| Compound | Space group | Method | Enthalpy of mixing ΔH$_{mix}$ from the Immm end members Pb$_{3}$S$_{2}$Te and Pb$_{3}$Se$_{2}$Te [meV/atom] |
|---|---|---|---|
| Pb$_{6}$S$_{3}$SeTe$_{2}$ | C2 | DFT-PBEsol | 1.130 |